{"compound": "interstitial O near the interfaces of HfO₂ over SiO₂ on Si(001)", "system": "depth 0.6 Å in Si at interface 1 (top (001) Si face against SiO₂), bonded to 2 Si in charge state 0 and to 2 Si in charge state -2", "method": "HSE", "remark": "one site in one model; one charge is only metastable; its rebonding leaves an atom further out short of a bond; the defect moves or rebonds away from this site; not converged with the cell's size; its depth differs with its charge; this method missed its lab check", "Fermi energy relative to the Si VBM at which charge states 0 and -1 are equally stable [eV]": 3.57, "(0/-1) charge transition level below the CBM of Si [eV]": -2.44, "0/-1 trap level above the valence band edge of amorphous SiO₂ [eV]": 7.42, "trap depth below the conduction band of amorphous SiO₂, 0/-1 transition [eV]": 0.05, "0/-1 trap level above the valence band edge of amorphous HfO₂ [eV]": 6.76, "trap depth below the conduction band of amorphous HfO₂, 0/-1 transition [eV]": -1.21}